SevenNet-l3i5 (machine-learned potential) gives Fe3NiB4 [Imm2] (+1.2% biaxial strain in the (010) plane) an energy relative to the unstrained cell of 1.762 meV/atom and a mean in-plane stress, positive in tension of 2.805 GPa.

PBE0 predicts that K₂NaScF₆ [P4/mmm] (P4/mmm order with 33% unlike pairs) has a calculated band gap of 6.92 eV.

PBEsol gives Ba2CuTe3 [P-6] a density of states at the Fermi level of 1.341 states/eV per atom.

PBEsol gives HfZrCN [P4/mmm] (at 3 GPa) a lowest optical phonon at the zone centre (negative if imaginary) of 189.7 cm⁻¹.